r2SCAN gives HfTi2O [Cmmm] an intraband plasma energy at the r2SCAN level of 3.83 eV, a line resistivity at 8 nm linewidth and 300 K (square cross-section, r2SCAN) of 24.3 μΩ·cm, an electrical resistivity due to phonon scattering at 77 K, calculated with Ziman's formula and the r2SCAN functional of 2.43 μΩ·cm, a Drude mean free time of electrons at 300 K from the r2SCAN functional of 14.6 fs, a temperature coefficient of the phonon-limited resistivity at 300 K in r2SCAN of 0.400 % per K and a resistivity anisotropy ρ$_{max}$/ρ$_{min}$ (r2SCAN) of 2.34.
r2SCAN predicts that AlC$_{4}$Ta$_{6}$ [Cmcm] has an intraband plasma energy at the r2SCAN level of 3.13 eV, a line resistivity at 8 nm linewidth and 300 K (square cross-section, r2SCAN) of 87.6 μΩ·cm, an electrical resistivity due to phonon scattering at 77 K, calculated with Ziman's formula and the r2SCAN functional of 11.50 μΩ·cm, a Drude mean free time of electrons at 300 K from the r2SCAN functional of 6.6 fs, a temperature coefficient of the phonon-limited resistivity at 300 K of 0.399 % per K and a resistivity anisotropy ρ$_{max}$/ρ$_{min}$ (r2SCAN) of 1.21.
r2SCAN gives IrNiTb$_{2}$ [P2$_{1}$/m] an intraband plasma energy at the r2SCAN level of 3.67 eV, a line resistivity at 8 nm linewidth and 300 K (square cross-section, r2SCAN) of 39.6 μΩ·cm, an electrical resistivity due to phonon scattering at 77 K, calculated with Ziman's formula and the r2SCAN functional of 5.43 μΩ·cm, a Drude mean free time of electrons at 300 K from the r2SCAN functional of 13.8 fs, a temperature coefficient of the phonon-limited resistivity at 300 K in r2SCAN of 0.345 % per K and a ratio of the resistivity along the least conductive direction to that along the most conductive of 1.66.
r2SCAN predicts that Al$_{9}$Ir$_{3}$Pr$_{2}$ [Cmcm] has an intraband plasma energy at the r2SCAN level of 3.19 eV, a line resistivity at 8 nm linewidth and 300 K (square cross-section, r2SCAN) of 47.3 μΩ·cm, a Ziman resistivity ρ$_{e}$-ph at T = 77 K of 4.93 μΩ·cm, a Drude mean free time of electrons at 300 K from the r2SCAN functional of 12.9 fs, a temperature coefficient of the phonon-limited resistivity at 300 K in r2SCAN of 0.382 % per K and a resistivity anisotropy ρ$_{max}$/ρ$_{min}$ (r2SCAN) of 2.55.
the bands' velocities (r2SCAN, with PBEsol's spin-orbit correction) gives Ag$_{2}$Pt [Immm] (spin-orbit: if heavy) an intraband plasma energy at the r2SCAN level of 5.73 eV.
r2SCAN predicts that Ir$_{2}$Si$_{2}$Th [P4/nmm] has an intraband plasma energy at the r2SCAN level of 3.62 eV, a line resistivity at 8 nm linewidth and 300 K (square cross-section, r2SCAN) of 52.5 μΩ·cm, an electrical resistivity due to phonon scattering at 77 K, calculated with Ziman's formula and the r2SCAN functional of 9.27 μΩ·cm, a Drude mean free time of electrons at 300 K from the r2SCAN functional of 6.9 fs, a temperature coefficient of the phonon-limited resistivity at 300 K in r2SCAN of 0.367 % per K and a resistivity anisotropy ρ$_{max}$/ρ$_{min}$ (r2SCAN) of 5.49.
the bands' velocities (r2SCAN, with PBEsol's spin-orbit correction) predicts that Sb$_{4}$Ta$_{5}$ [I4/m] has an intraband plasma energy at the r2SCAN level of 2.43 eV.
r2SCAN predicts that Ni7B3 [P63mc] has an intraband plasma energy at the r2SCAN level of 3.06 eV, a line resistivity at 8 nm linewidth and 300 K (square cross-section, r2SCAN) of 25.3 μΩ·cm, an electrical resistivity due to phonon scattering at 77 K, calculated with Ziman's formula and the r2SCAN functional of 4.49 μΩ·cm, a Drude mean free time of electrons at 300 K from the r2SCAN functional of 16.1 fs, a temperature coefficient of the phonon-limited resistivity at 300 K in r2SCAN of 0.391 % per K and a ratio of the resistivity along the least conductive direction to that along the most conductive of 2.84.
r2SCAN gives GeTmZn [P6$_{3}$/mmc] an intraband plasma energy at the r2SCAN level of 2.79 eV, a line resistivity at 8 nm linewidth and 300 K (square cross-section, r2SCAN) of 53.7 μΩ·cm, an electrical resistivity due to phonon scattering at 77 K, calculated with Ziman's formula and the r2SCAN functional of 4.64 μΩ·cm, a Drude mean free time of electrons at 300 K from the r2SCAN functional of 23.6 fs, a temperature coefficient of the phonon-limited resistivity at 300 K of 0.355 % per K and a resistivity anisotropy ρ$_{max}$/ρ$_{min}$ (r2SCAN) of 2.21.
r2SCAN predicts that KPd6Se2 [P4/mmm] has an intraband plasma energy at the r2SCAN level of 2.63 eV, a line resistivity at 8 nm linewidth and 300 K (square cross-section, r2SCAN) of 79.4 μΩ·cm, an electrical resistivity due to phonon scattering at 77 K, calculated with Ziman's formula and the r2SCAN functional of 14.82 μΩ·cm, a Drude mean free time of electrons at 300 K from the r2SCAN functional of 9.2 fs, a temperature coefficient of the phonon-limited resistivity at 300 K in r2SCAN of 0.349 % per K and a resistivity anisotropy ρ$_{max}$/ρ$_{min}$ (r2SCAN) of 1.41.
the bands' velocities (r2SCAN, with PBEsol's spin-orbit correction) gives N$_{2}$SnTi$_{3}$ [P6$_{3}$/mmc] an intraband plasma energy at the r2SCAN level of 3.67 eV.
the bands' velocities (r2SCAN, with PBEsol's spin-orbit correction) predicts that HgReTi$_{2}$ [P4/mmm] has an intraband plasma energy at the r2SCAN level of 3.69 eV.
the bands' velocities (r2SCAN, with PBEsol's spin-orbit correction) predicts that PtSb$_{2}$Zr$_{6}$ [P$\bar{6}$2m] has an intraband plasma energy at the r2SCAN level of 3.19 eV.
r2SCAN predicts that Al$_{4}$Ge$_{2}$Mg$_{2}$Rh [I4/mmm] has an intraband plasma energy at the r2SCAN level of 3.37 eV, a line resistivity at 8 nm linewidth and 300 K (square cross-section, r2SCAN) of 40.9 μΩ·cm, an electrical resistivity due to phonon scattering at 77 K, calculated with Ziman's formula and the r2SCAN functional of 4.00 μΩ·cm, a Drude mean free time of electrons at 300 K from the r2SCAN functional of 15.0 fs, a temperature coefficient of the phonon-limited resistivity at 300 K of 0.378 % per K and a resistivity anisotropy ρ$_{max}$/ρ$_{min}$ (r2SCAN) of 3.52.
r2SCAN predicts that Nb$_{5}$S$_{4}$ [I4/m] has an intraband plasma energy at the r2SCAN level of 3.07 eV, a line resistivity at 8 nm linewidth and 300 K (square cross-section, r2SCAN) of 90.2 μΩ·cm, an electrical resistivity due to phonon scattering at 77 K, calculated with Ziman's formula and the r2SCAN functional of 15.50 μΩ·cm, a Drude mean free time of electrons at 300 K from the r2SCAN functional of 5.1 fs, a temperature coefficient of the phonon-limited resistivity at 300 K in r2SCAN of 0.369 % per K and a ratio of the resistivity along the least conductive direction to that along the most conductive of 1.61.
the bands' velocities (r2SCAN, with PBEsol's spin-orbit correction) predicts that BaO$_{9}$Ta$_{7}$ [P4/mmm] has an intraband plasma energy at the r2SCAN level of 2.79 eV.
r2SCAN gives In$_{5}$Ni$_{2}$Sc$_{4}$ [P2/m] an intraband plasma energy at the r2SCAN level of 4.15 eV, a line resistivity at 8 nm linewidth and 300 K (square cross-section, r2SCAN) of 22.4 μΩ·cm, an electrical resistivity due to phonon scattering at 77 K, calculated with Ziman's formula and the r2SCAN functional of 6.02 μΩ·cm, a Drude mean free time of electrons at 300 K from the r2SCAN functional of 8.9 fs, a temperature coefficient of the phonon-limited resistivity at 300 K of 0.352 % per K and a resistivity anisotropy ρ$_{max}$/ρ$_{min}$ (r2SCAN) of 3.01.
r2SCAN predicts that Ho4Ir7Ge6 [Im-3m] has an intraband plasma energy at the r2SCAN level of 2.56 eV, a line resistivity at 8 nm linewidth and 300 K (square cross-section, r2SCAN) of 68.1 μΩ·cm, an electrical resistivity due to phonon scattering at 77 K, calculated with Ziman's formula and the r2SCAN functional of 6.53 μΩ·cm, a Drude mean free time of electrons at 300 K from the r2SCAN functional of 17.9 fs, a temperature coefficient of the phonon-limited resistivity at 300 K in r2SCAN of 0.361 % per K and a resistivity anisotropy ρ$_{max}$/ρ$_{min}$ (r2SCAN) of 1.00.
r2SCAN gives Cl$_{2}$NTi$_{2}$ [P$\bar{3}$m1] an intraband plasma energy at the r2SCAN level of 3.53 eV, a line resistivity at 8 nm linewidth and 300 K (square cross-section, r2SCAN) of 32.4 μΩ·cm, a Ziman resistivity ρ$_{e}$-ph at T = 77 K of 3.25 μΩ·cm, a Drude mean free time of electrons at 300 K from the r2SCAN functional of 11.8 fs, a temperature coefficient of the phonon-limited resistivity at 300 K in r2SCAN of 0.400 % per K and a resistivity anisotropy ρ$_{max}$/ρ$_{min}$ (r2SCAN) of 197.64.
the bands' velocities (r2SCAN, with PBEsol's spin-orbit correction) gives CaCdPt [Pnma] an intraband plasma energy at the r2SCAN level of 4.14 eV.
r2SCAN predicts that Ca$_{2}$Ni$_{3}$Si$_{5}$ [Ibam] has an intraband plasma energy at the r2SCAN level of 3.76 eV, a line resistivity at 8 nm linewidth and 300 K (square cross-section, r2SCAN) of 44.8 μΩ·cm, an electrical resistivity due to phonon scattering at 77 K, calculated with Ziman's formula and the r2SCAN functional of 4.11 μΩ·cm, a Drude scattering time τ at 300 K of 10.9 fs, a temperature coefficient of the phonon-limited resistivity at 300 K in r2SCAN of 0.386 % per K and a resistivity anisotropy ρ$_{max}$/ρ$_{min}$ (r2SCAN) of 1.58.
the bands' velocities (r2SCAN, with PBEsol's spin-orbit correction) gives In$_{3}$Ir$_{2}$Li$_{3}$ [R3m] an intraband plasma energy at the r2SCAN level of 4.78 eV.
the bands' velocities (r2SCAN, with PBEsol's spin-orbit correction) gives Ir$_{3}$Pa [Pm$\bar{3}$m] an intraband plasma energy at the r2SCAN level of 5.39 eV.
r2SCAN predicts that Cu$_{3}$Mg$_{2}$Zn [P6$_{3}$/mmc] has an intraband plasma energy at the r2SCAN level of 5.96 eV, a line resistivity at 8 nm linewidth and 300 K (square cross-section, r2SCAN) of 15.1 μΩ·cm, an electrical resistivity due to phonon scattering at 77 K, calculated with Ziman's formula and the r2SCAN functional of 1.24 μΩ·cm, a Drude mean free time of electrons at 300 K from the r2SCAN functional of 16.4 fs, a temperature coefficient of the phonon-limited resistivity at 300 K in r2SCAN of 0.366 % per K and a ratio of the resistivity along the least conductive direction to that along the most conductive of 1.96.
r2SCAN gives Bi$_{4}$Sb$_{3}$Te [Pm] an intraband plasma energy at the r2SCAN level of 4.68 eV, a line resistivity at 8 nm linewidth and 300 K (square cross-section, r2SCAN) of 85.5 μΩ·cm, an electrical resistivity due to phonon scattering at 77 K, calculated with Ziman's formula and the r2SCAN functional of 22.76 μΩ·cm, a Drude mean free time of electrons at 300 K from the r2SCAN functional of 2.4 fs, a temperature coefficient of the phonon-limited resistivity at 300 K in r2SCAN of 0.337 % per K and a resistivity anisotropy ρ$_{max}$/ρ$_{min}$ (r2SCAN) of 2.06.
the bands' velocities (r2SCAN, with PBEsol's spin-orbit correction) gives Mo$_{7}$Ta [P4/mmm] an intraband plasma energy at the r2SCAN level of 6.14 eV.
r2SCAN gives B$_{3}$Ru$_{2}$ [P6$_{3}$/mmc] an intraband plasma energy at the r2SCAN level of 4.90 eV, a line resistivity at 8 nm linewidth and 300 K (square cross-section, r2SCAN) of 13.4 μΩ·cm, an electrical resistivity due to phonon scattering at 77 K, calculated with Ziman's formula and the r2SCAN functional of 0.35 μΩ·cm, a Drude mean free time of electrons at 300 K from the r2SCAN functional of 39.3 fs, a temperature coefficient of the phonon-limited resistivity at 300 K in r2SCAN of 0.466 % per K and a resistivity anisotropy ρ$_{max}$/ρ$_{min}$ (r2SCAN) of 1.93.
r2SCAN gives Cu$_{2}$Ge$_{2}$Tm [I4/mmm] an intraband plasma energy at the r2SCAN level of 4.71 eV, a line resistivity at 8 nm linewidth and 300 K (square cross-section, r2SCAN) of 37.2 μΩ·cm, an electrical resistivity due to phonon scattering at 77 K, calculated with Ziman's formula and the r2SCAN functional of 2.47 μΩ·cm, a Drude scattering time τ at 300 K of 16.24 fs, a temperature coefficient of the phonon-limited resistivity at 300 K in r2SCAN of 0.355 % per K and a resistivity anisotropy ρ$_{max}$/ρ$_{min}$ (r2SCAN) of 1.28.
r2SCAN predicts that KSn$_{2}$ [P6$_{3}$/mmc] has an intraband plasma energy at the r2SCAN level of 5.11 eV, a line resistivity at 8 nm linewidth and 300 K (square cross-section, r2SCAN) of 54.1 μΩ·cm, a Ziman resistivity ρ$_{e}$-ph at T = 77 K of 9.47 μΩ·cm, a Drude mean free time of electrons at 300 K from the r2SCAN functional of 4.5 fs, a temperature coefficient of the phonon-limited resistivity at 300 K in r2SCAN of 0.340 % per K and a resistivity anisotropy ρ$_{max}$/ρ$_{min}$ (r2SCAN) of 1.17.
the bands' velocities (r2SCAN, with PBEsol's spin-orbit correction) gives ZrTa3C4 [Cmmm] (spin-orbit: if heavy) an intraband plasma energy at the r2SCAN level of 6.53 eV.
the bands' velocities (r2SCAN, with PBEsol's spin-orbit correction) predicts that HfLiPd [P4/nmm] has an intraband plasma energy at the r2SCAN level of 3.53 eV.
r2SCAN gives AsCuLi$_{2}$ [P6$_{3}$/mmc] an intraband plasma energy at the r2SCAN level of 2.14 eV, an electrical resistivity due to phonon scattering at 77 K, calculated with Ziman's formula and the r2SCAN functional of 5.53 μΩ·cm, a Drude mean free time of electrons at 300 K from the r2SCAN functional of 27.7 fs, a temperature coefficient of the phonon-limited resistivity at 300 K in r2SCAN of 0.381 % per K, a resistivity anisotropy ρ$_{max}$/ρ$_{min}$ (r2SCAN) of 3.43 and a r2SCAN electron-phonon resistivity at 300 K in the lowest-resistivity direction of 29.55 μΩ·cm.